DFT results

We ran DFT (r2SCAN) on triclinic ordered Mg₀.₂₅Zn₀.₇₅SiAs₂ (space group P1) and found that its electron band mass is 0.32 mₑ.

When rhombohedral ordered PbS₀.₂Te₀.₈ (space group R3m) is calculated with MS1, the electron band mass is 0.40 mₑ.

When orthorhombic ordered Sr₀.₇₅Ca₀.₂₅O (space group Cmmm) is calculated with TASK (remark: doubtful), the electron band mass is 0.55 mₑ.

When monoclinic MgZn₅TeSSe₄ (space group Cm) is calculated with DFT (LDA), the electron band mass is 0.10 mₑ.